Simulation summary

According to DFT (LDA), Sn2AsF (Pmn21) has a calculated band gap of 0.3 eV. At the DFT-PBEsol level, In6P5Sb (#8) (uniaxial strain ε = +0.5% along [100]) shows a longest P bond length in the first coordination shell of 2.597 Å and a mean strain normal to the load axis of -0.172 %. At the DFT-PBEsol level, Na2KAsO4 (#121) shows a bulk modulus B_0 of 43 GPa. According to DFT-PBE, antiperovskite PdCu3N has a cell volume per atom of 12 Å³ per atom. At the DFT-PBEsol level, GaIn2Sb2As (#44) shows a Hill shear modulus of 24.48 GPa, a polycrystalline Young's modulus (Hill) of 62.88 GPa, a Poisson's ratio from the Hill-averaged bulk and shear moduli of 0.284, an empirically predicted hardness H_V of 3.697 GPa, an aggregate compressional wave velocity V_P of 3.795 km s⁻¹ and a polycrystalline transverse sound velocity of 2.084 km s⁻¹. At the rSCAN level, HfTiCN (#160) shows a DOS within ~0.2 eV of E_F of 0.296 states/eV per atom and an average v_F of 6.668 10⁵ m/s. According to GFN1-xTB (tight binding), MoWS4 (#187) (uniaxial strain ε = -1% along [1-100]) (remark: doubtful: it relaxed to a cell whose proportions differ from the given one's by over 8%) has an energy relative to the unstrained structure of 0.918 meV atom⁻¹ and a σ (uniaxial, tension positive) of -1.717 GPa. At the r²SCANh level, B2 potassium iodide shows a calculated band gap of 4.7 eV. When KI (rocksalt, Fm-3m) is measured, the band gap is 6.3 eV (80 K, direct, Γ15(3/2)-Γ1 interband threshold, optical absorption).